First-principles data

At the PBEsol level, inverse Heusler Fe<sub>2</sub>CoSi (F-43m) shows a reflectance at 589 nm of 63.32 %, an index of refraction n for 589 nm light of 3.470, an imaginary part of the refractive index at 589 nm of 4.227, an index of refraction n for 193 nm light of 1.923 and an imaginary part of the refractive index at 193 nm of 1.887.